DFT results

formula  space group  case  functional  remark  result
AsB<sub>2</sub>Sb  R3m  biaxially strained by +3% in the (11-20) plane  DFT (PBEsol)  -  energy relative to the unstrained cell 24.82 meV/atom; mean in-plane stress, positive in tension 8.015 GPa
zinc-blende CdSe  -  (001)-plane biaxial strain: +2.4%, cell clamped out of plane  PBE+D3(BJ)  -  energy relative to the unstrained cell 10.13 meV/atom; mean in-plane stress, positive in tension 2.308 GPa
Li<sub>2</sub>O<sub>2</sub>Pd  Immm  ε = -2.25% along [010], all other strain components zero  DFT (PBEsol)  -  energy relative to the unstrained cell 2.585 meV/atom; uniaxial stress, positive in tension -3.584 GPa
body-centered tetragonal In  -  ε = +2.4% along [100], all other strain components zero  DFT (PBEsol)  doubtful  energy relative to the unstrained cell 1.654 meV/atom
zinc-blende AsGa  -  biaxially strained by +3% in the (001) plane  GFN1-xTB (tight binding)  -  energy relative to the unstrained cell 10.09 meV/atom; mean in-plane stress, positive in tension 2.180 GPa
delta-AuSn  -  biaxially strained by -0.8% in the (11-20) plane  PET-MAD-S 1.6 (machine-learned potential)  -  energy relative to the unstrained cell 0.818 meV/atom; mean in-plane stress, positive in tension -0.785 GPa
rock-salt CaSe  Fm-3m  +2% biaxial strain in the (001) plane  DFT (PBEsol)  -  energy relative to the unstrained cell 7.481 meV/atom; mean in-plane stress, positive in tension 2.309 GPa
beta-AlLi  -  ε = +2% along [110], all other strain components zero  PET-OMat-S (machine-learned potential)  -  energy relative to the unstrained cell 2.040 meV/atom; uniaxial stress, positive in tension 1.996 GPa
Al<sub>2</sub>As<sub>3</sub>B  I-4m2  biaxially strained by -0.5% in the (110) plane  DFT (LDA)  -  energy relative to the unstrained cell 0.473 meV/atom; mean in-plane stress, positive in tension -0.754 GPa
Ge3Si  P3m1  -3% biaxial strain in the (0001) plane  PET-OMat-S+D3(BJ) (machine-learned potential)  -  energy relative to the unstrained cell 23.01 meV/atom; mean in-plane stress, positive in tension -5.797 GPa
wurtzite InN  P63mc  +2.4% biaxial strain in the (0001) plane  DFT (PBE)  -  energy relative to the unstrained cell 12.60 meV/atom; mean in-plane stress, positive in tension 5.229 GPa
fcc Pt  -  biaxially strained by -3% in the (001) plane  GFN1-xTB (tight binding)  -  energy relative to the unstrained cell 3.020 meV/atom; mean in-plane stress, positive in tension -2.132 GPa
hexagonal Na3P  P63/mmc  -1% biaxial strain in the (0001) plane  PBEsol+D3(BJ)  -  energy relative to the unstrained cell 1.189 meV/atom; mean in-plane stress, positive in tension -0.895 GPa
GeMgN<sub>2</sub>  P3m1  biaxially strained by +0.75% in the (0001) plane  r2SCAN+D3(BJ)  -  energy relative to the unstrained cell 1.408 meV/atom; mean in-plane stress, positive in tension 2.562 GPa
InAlPAs  P3m1  -0.75% biaxial strain in the (0001) plane  AM05  -  energy relative to the unstrained cell 1.313 meV/atom; mean in-plane stress, positive in tension -1.142 GPa
bcc V  -  (110)-plane biaxial strain: +1.5%, cell clamped out of plane  MACE-MPA-0 (machine-learned potential)  -  energy relative to the unstrained cell 6.668 meV/atom; mean in-plane stress, positive in tension 5.157 GPa